{"formula": "Sc2InN3", "sg": "#71", "case": "+6.75% [100]/[010] shear strain", "xc": "LDA", "softest optical mode frequency at q = 0 (negative if unstable) [cm^-1]": 136.0}